crystal & case & method & remark & result \\
\hline
InGaZnO4 (space group R3m) doped with 1.4×10²¹ cm⁻³ Re on 11.1% of the Ga sites & crystal with Ga and Zn in separate layers, periodic array of neutral dopants, at the undoped r2SCAN lattice, a competing form, site symmetry m & DFT (r2SCAN) & not checked against measurements & energy relative to the preferred form with site symmetry m 0.10 eV; mean nearest-neighbor distance of Re 2.050 Å; shortest nearest-neighbor distance of Re 1.985 Å; longest nearest-neighbor distance of Re 2.103 Å; displacement of Re from the lattice site 0.19 Å; magnetic moment per dopant 3.93 μB \\
InN:C (P6₃mc) with [C] = 8.9×10²⁰ cm⁻³ (2.78% of In sites) & periodic array of neutral dopants, at the undoped r2SCAN lattice, second-lowest competing form, site symmetry 3m & DFT (r2SCAN) & not checked against measurements & energy relative to the preferred form with site symmetry m 0.98 eV; mean nearest-neighbor distance of C 1.588 Å; shortest nearest-neighbor distance of C 1.581 Å; longest nearest-neighbor distance of C 1.590 Å; displacement of C from the lattice site 0.02 Å \\
2H-phase WSe2 (P63/mmc) with 2.08% F-for-Se substitution (dopant concentration 6.7×10²⁰ cm⁻³) & bulk layered crystal, periodic array of neutral dopants, at the undoped r2SCAN+rVV10 lattice, a competing form, site symmetry 3m & r2SCAN+rVV10 & not checked against measurements & energy relative to the preferred form with site symmetry m 0.24 eV; mean nearest-neighbor distance of F 2.306 Å; displacement of F from the lattice site 0.34 Å; magnetic moment per dopant 0.92 μB \\